Calculated properties

With HSE12s, we obtain for an ultrathin sheet of TaO2I (Cmcm, orthorhombic) (thickness of 2 layers) an ionization energy of 6.20 eV.

With BEEF-vdW, we obtain for the (100) facet of BaScAu (P4/nmm, tetragonal) (film thickness 7.2 Å) (remark: doubtful: it includes the strain energy of another functional's geometry) a surface energy of 0.71 J/m².

Calculations on Y5Rh2Au (Fmmm) with MGGAC yield a density of states within about 0.4 eV of the Fermi level of 0.836 states/eV per atom.

With DFT-r2SCAN, we obtain for the (001) facet of Fe2Pd5 (C2/c, monoclinic) (film thickness 10.5 Å) a density of states within about 0.2 eV of the Fermi level of 0.704 states/eV per atom, a spin polarisation near the Fermi level of -60.08 % and a largest spin moment on one atom of 3.431 μB.

Calculations on V_Au^0 (site 2 of 2) in MnAu2 (Pnma, orthorhombic) (24-atom host supercell, Au-rich regime) with PET-OMat-S (machine-learned potential) yield a formation energy of 0.99 eV.

Calculations on Zr3Sb4 (I4/mmm) with vdW-DF2 yield a formation energy of -0.34 eV per atom.

Calculations on Si_P in Cu3PS4 (copper(I) tetrathiophosphate) (I-42m, tetragonal) (1/4 substitution) with DFT-HSE06 (remark: doubtful: it includes the strain energy of another functional's geometry) yield a substitution energy of -0.72 eV.

With DFT-PBEsol, we obtain for the (101) facet of Sc5MnCu4 (P4/mmm, tetragonal) (film thickness 12.5 Å) a work function of 3.54 eV.

Calculations on B_Si (site 3 of 4) in HfSi2C3 (P3m1, trigonal) (1/16 substitution) with DFT-r2SCAN yield a substitution energy of 3.39 eV.

With DFT-r2SCAN, we obtain for Nb3WMo2 (Cmmm, orthorhombic) a density of states within about 0.2 eV of the Fermi level of 0.613 states/eV per atom.

Calculations on Pd substituting for Ti in rock-salt TiN (Fm-3m) (6.25% Pd) with DFT-PBEsol yield a density of states within about 0.4 eV of the Fermi level of 0.470 states/eV per atom.

With DFT-PBEsol, we obtain for Pd10ZnAg (C2/m, monoclinic) a bulk modulus of 189 GPa.

Calculations on the (010) facet of CuFe2S3 (Pnma, orthorhombic) (film thickness 9.6 Å) with DFT-r2SCAN yield a work function of 5.30 eV.

With DFT-r2SCAN, we obtain for Al_Ga^0 in SrGa2Al6 (P4/mmm, tetragonal) (36 atoms/cell) a mean outward shift of the defect site's first shell of neighbours of 0.007 Å and a largest shift of a host atom of 0.023 Å.

Calculations on a sheet of Tl2HfSe3 (P21/m) (1 layer) with rVV10 yield a hole mass (harmonic mean over directions) of 0.434 m_e.

Calculations on an ultrathin sheet of Sn2Te3 (R-3m, rhombohedral) (1 monolayer) with rVV10 (remark: doubtful) yield a density of states within about 0.2 eV of the Fermi level of 0.618 states/eV per atom.

Calculations on Mg2Pb3S3Se2 (R-3m, rhombohedral) with DFT-r2SCAN yield a formation energy of -0.98 eV per atom.

With DFT-PBEsol, we obtain for In substituting for Sn in CaMn2SnO6 (R3) (1 in 4) a net spin moment of the cell of 31 μB and a largest spin moment on one atom of 3.498 μB.

Calculations on Ge_In (site 2 of 3) in Ca2AgIn8 (P4/mmm, tetragonal) (1/32 substitution) with DFT-HSE06 yield a density of states within about 0.4 eV of the Fermi level of 0.375 states/eV per atom.

With HSE12s, we obtain for LaYGeSe (R3m) a density of states within about 0.2 eV of the Fermi level of 0.147 states/eV per atom.

Calculations on Pt substituting for Pd in MnCo4Pd (P2/m) (1 in 6) with DFT-r2SCAN yield a density of states within about 0.4 eV of the Fermi level of 0.685 states/eV per atom, a spin polarisation near the Fermi level of -58.39 %, a net spin moment of the cell of 68.92 μB and a largest spin moment on one atom of 3.774 μB.

Calculations on Cu_Mg in MgC2 (magnesium dicarbide) (P42/mnm, tetragonal) (1/16 substitution) with DFT-r2SCAN yield a substitution energy of 3.13 eV.

Calculations on V_O^0 (site 3 of 3) in Ta2O5 (ditantalum pentoxide) (Pbam, orthorhombic) (28 atoms/cell) with DFT-r2SCAN yield a mean outward shift of the defect site's first shell of neighbours of -0.256 Å and a largest shift of a host atom of 0.461 Å.

Calculations on Sr2MgSb2 (Cmc21, orthorhombic) with DFT-HSE06 yield a calculated smallest direct gap of 1.671 eV and a hole mass (harmonic mean over directions) of 0.433 m_e.

With r2SCAN+rVV10, we obtain for F_O in Fe2O3 (diiron trioxide) (R-3c, rhombohedral) (16.7% F-doped) (remark: doubtful: the cells may be in different spin or electronic states, so their differences needn't come from the stated change) a net spin moment of the cell of 19 μB.

Calculations on YScN2 (C2/m, monoclinic) with DFT-HSE06 yield a calculated widest gap near the Fermi level of 1.033 eV and a calculated gap between filled and empty levels of 1.033 eV.

With DFT-HSE06, we obtain for the (100) facet of BaIn4Bi2 (P42/mnm, tetragonal) (film thickness 9.1 Å) a calculated band gap of 0.00 eV.

With DFT-r2SCAN, we obtain for Br_S (site 1 of 3) in GeS2 (germanium disulphide) (Fdd2, orthorhombic) (1/24 substitution) a calculated widest gap near the Fermi level of 0.961 eV and a calculated gap between filled and empty levels of 0.910 eV. As measured, undoped GeS2 (phase not stated) has a band gap of 3.4 eV.

With DFT-PBEsol, we obtain for the (0001) surface of Pt2NiCu9 (P-3m1) (12.5 Å film) a surface energy of 1.65 J/m².

With DFT (LDA), we obtain for BaSr4Zn (P4/mmm, tetragonal) a volume of 39.1 Å³ per atom.

With PET-OMAD-S (machine-learned potential), we obtain for the (100) facet of In2Ga2S3Se3 (C2, monoclinic) (film thickness 9.5 Å) a surface energy of 0.28 J/m².

With r2SCAN+rVV10, we obtain for VRh3 (P63/mmc) a density of states within about 0.2 eV of the Fermi level of 0.601 states/eV per atom.